DFT results

Q: What does rev-vdW-DF2 give for Co7Ni5 [Pmm2]?
A: The electronic density of states near the Fermi level (within about 0.4 eV) is 1.181 states/eV per atom, the spin polarisation of the electronic states near the Fermi level is -60.44 % and the highest spin magnetic moment among all atomic sites is 1.627 μ_B.